First-principles data

Task: estimate the r2SCAN result for a (010)-oriented surface of β-zinc(II) oxalate (top layer 2 O, then C).
Answer: E_surf 0.2 J m⁻²

Task: estimate the r2SCAN with HSE06 band edges result for nitrogen on the gallium site in ordered Sc₀.₁₂₅Ga₀.₈₇₅N (Cm) (4b site (0.34, 0.25, 0.17)) (remark: further charges may be stable).
Answer: number of unpaired electrons in the +2 charge state 0.00, number of unpaired electrons in the +1 charge state 1, number of unpaired electrons in the 0 charge state 0.00 and number of unpaired electrons in the -1 charge state 1

Task: estimate the r2SCAN+rVV10 with HSE06 band edges result for a vacant hydrogen site in C₆H₄CsNO₃ (P2₁/c) (Wyck. 4e, frac. coords [0.43, 0.12, 0.7]).
Answer: ZPL (e⁻ capture at q = +1) 2.80 eV, lattice reorganization energy λ (e⁻ capture, initial q = +1) 1.67 eV, peak emission energy Eem for electron capture at charge +1 (if radiative) 1.13 eV and spectral width of the emission at T = 300 K (e⁻ capture, initial q = +1) 0.90 eV

Task: estimate the HSE06 result for NiPSe3 (R-3).
Answer: calculated electronic band gap of a single layer 2.59 eV

Task: estimate the r2SCAN result for a (111)-oriented surface of Zr₃Zn₃N (Fd3̄m) (top layer 3 Zr, then ZnN₃ and, on the other side, top layer 3 Zn, then 3 Zr).
Answer: mean surface excess energy per unit area 1.80 J m⁻² and mean surface stress (fxx + fyy)/2 (tension positive) 2.6 N/m

Q: What does r2SCAN+rVV10 with HSE06 band edges give for a vacant tellurium site in Cu₂HgSiTe₃S (Cm) (2a position (0.64, 0, 0.19), optimal growth conditions for forming this defect)?
A: The defect formation energy at mid-gap is 1.43 eV.

Task: estimate the r2SCAN with HSE06 band edges result for Se on Sb's site in half-Heusler ScPtSb (F-43m) (in the growth that favours it most) (remark: further charges may be stable).
Answer: formation energy in the +1 charge state with the Fermi level at the valence band maximum 1.53 eV and formation energy in the 0 charge state with the Fermi level at the valence band maximum 2.43 eV

Q: What does HSE06 give for a vacant hafnium site paired with a vacant oxygen site in polar orthorhombic hafnium(IV) oxide (Pca2₁) (remark: the host may rearrange around v_Hf–v_O(+2); a lower state of v_Hf–v_O(+2) may be missing; v_Hf(0) can rearrange into a lower defect; the host may rearrange around v_Hf(0); v_Hf can rearrange into a lower defect)?
A: The E_bind (isolated defects minus complex) for Fermi level at the host's own trapped hole's level is 1.53 eV.